DFT results

Formula	System	Method	Remark	Result
defect complex of an oxygen vacancy and an added hydrogen atom near the a-Al2O3/a-SiO2 heterointerface	depth in a-Al2O3 = 1.2 Å, relative to interface 2	HSE	one site in one model; a metastable level; this method missed its lab check	transition level above valence band of amorphous Al2O3 (+1/0) 5.12 eV; transition level above valence band of amorphous Al2O3 (0/-1) 3.22 eV
P-site vacancy close to the Al2O3/InP(001) interface (In-terminated substrate)	1.9 Å into the InP from interface 2, the lower cation-terminated (001) face of InP against Al2O3, at a site bonded to 4 In	HSE	one site in one model; one charge is only metastable; includes a wider rearrangement of the stack; this method missed its lab check	transition level above valence band of amorphous Al2O3 (0/-3) 3.11 eV; transition level below conduction band of amorphous Al2O3 (0/-3) 2.33 eV